Computed values

formula, symmetry, method, result
NaMg2(SeO3)2(OH), Pnma, DFT (r2SCAN), E_above_hull 0.0 meV/atom; E_coh per atom 4.22 eV per atom; mass per unit volume 3.44 g/cc
Ba2RuAgN, P4/mmm, r²SCAN+rVV10, Ba 5d PDOS at EF (states/eV/Ba atom) 0.47; Ru 4d PDOS at EF (states/eV/Ru atom) 0.60; Ag 4d PDOS at EF (states/eV/Ag atom) 0.015; N 2p PDOS at EF (states/eV/N atom) 0.21
ZrTiSnO6, P42nm, DFT (r2SCAN), theoretical Eg (direct) 2.51 eV; theoretical Eg (with SOC) 2.51 eV
MgTaN2, P4/mmm, DFT (r2SCAN), unscreened plasma energy of the conduction electrons 6.83 eV; minimum unscreened ħω_p over polarizations 6.49 eV; lowest plasmon energy 2.37 eV; transparency bandwidth above the plasmon resonance 0.40 eV; LSPR quality factor −ε′/ε″ (λ = 633 nm) 5.8; solar absorptance of an opaque sample 27 %
Sr6Ag5, Immm, DFT (r2SCAN), second-order elastic constant C44 8.7 GPa; second-order elastic constant C55 15.1 GPa; second-order elastic constant C66 9.4 GPa
Rb4SiTe4, P42/nmc, r²SCAN+rVV10, E_above_hull 19 meV/atom; E_coh per atom 3.00 eV per atom; mass per unit volume 3.83 g/cc; formation energy with SOC -0.979 eV per atom
CrRu4Al3, P4/mmm, DFT (r2SCAN), volume scaling exponent of the magnetic moment 3.37; bulk modulus −V(∂P/∂V) 223 GPa
NaLi2LaBr6, R3, r²SCAN+rVV10, magnitude of CQ(La) 18.3 MHz; highest NQR transition frequency for La 3.91 MHz
CuCoCrO4, P4122, r²SCAN+U, formation energy per atom -1.53 eV per atom
SrMgMn(PO4)2, P-1, r²SCAN+U, first-neighbor distance r(P–O) 1.51 Å; first-neighbor distance r(Mg–O) 2.01 Å; first-neighbor distance r(Mn–O) 2.05 Å; first-neighbor distance r(Sr–O) 2.47 Å
MoTeS, R3m, r²SCAN+rVV10, electron effective mass in the ab plane 0.67 m₀; conduction-band effective mass along c 0.56 m₀
Mn2Rh5GeB2, P4/mbm, DFT (r2SCAN), Mn 3d PDOS at EF (states/eV/Mn atom) 0.069; Rh 4d PDOS at EF (states/eV/Rh atom) 0.28; Ge 4s PDOS at EF (states/eV/Ge atom) 0.002; Ge 4p PDOS at EF (states/eV/Ge atom) 0.082; B 2p PDOS at EF (states/eV/B atom) 0.071
Cu2ZnAl, P4/mmm, DFT (r2SCAN), Bader partial charge averaged over Cu sites -0.81 e; Bader partial charge averaged over Zn sites 0.14 e; Bader partial charge averaged over Al sites 1.48 e
Zr6ZnGa, Pm-3, DFT (r2SCAN), "Drude plasma frequency 2.95 eV; vF,rms 4.27 ×10⁵ m/s; ρ0 × λ 26.1 ×10⁻¹⁶ Ω m²"
SrCo2In5, Immm, DFT (r2SCAN), compression modulus 57 GPa
Ni7IrZn4, P-1, DFT (r2SCAN), average volume of nickel atoms by Bader partitioning 11.2 Å^3; average volume of iridium atoms by Bader partitioning 16.5 Å^3; average volume of zinc atoms by Bader partitioning 10.9 Å^3
NaCa2BiCl8, P2/m, hybrid DFT (HSE06), theoretical VBM–CBM gap 4.64 eV
BiScOsO6, P-31c, DFT (r2SCAN), magnitude of CQ(Sc) 8.09 MHz; highest NQR transition frequency for Sc 1.73 MHz; EFG tensor eigenvalue Vzz for O 6.09 ×10²¹ V/m²; asymmetry parameter of the electric field gradient at O 0.46; magnitude of CQ(O) 3.77 MHz; highest NQR transition frequency for O 1.09 MHz
Ag3BiO3, I41, DFT (r2SCAN), "ab-plane hole mass 18 m₀; c-axis hole mass mh,c 2.1 m₀"
Hf2Pd2Au, Cmcm, DFT (r2SCAN), ε2 at 0.5 eV excluding the intraband (Drude) term 63; ε2 at 0.75 eV excluding the intraband (Drude) term 49; ε2 at 1 eV excluding the intraband (Drude) term 23; ε2 at 1.25 eV excluding the intraband (Drude) term 15; ε2 at 1.5 eV excluding the intraband (Drude) term 14; ε2 at 2 eV excluding the intraband (Drude) term 10
AgCrHfS4, P2/m, DFT (r2SCAN), volume per atom 20.4 A^3/atom
SrMg4In4, P42/nmc, DFT (r2SCAN), 450 nm reflectance 72 %; 550 nm reflectance 72 %; 633 nm reflectance 71 %; 650 nm reflectance 72 %
C2H6OSe, P-1, r²SCAN + spin-orbit coupling, spin splitting of the valence band 0.00 meV; k-linear spin-splitting coefficient of the valence band 0.00 eV Å; spin splitting of the conduction band 0.00 meV; CB spin-splitting coefficient α 0.00 eV Å
Sc6Ge2BiSe3, C2/m, DFT (r2SCAN), formation energy per atom -1.38 eV per atom